First-principles data

1. ordered In0.5Al0.5N (I-42d), N_{i}: r2SCAN with HSE06 band edges (remark: further charges may be stable) number of unpaired electrons per defect of charge +3 0.00, number of unpaired electrons per defect of charge +2 1, number of unpaired electrons per defect of charge +1 2, number of unpaired electrons per defect of charge 0 1
2. 4H-tin disulfide, v_{S}, 2a position with (x, y, z) = (0, 0, 0.12): r2SCAN+rVV10 with HSE06 band edges (remark: further charges may be stable) number of unpaired electrons per defect of charge +2 0.00, number of unpaired electrons per defect of charge +1 1, number of unpaired electrons per defect of charge 0 0.00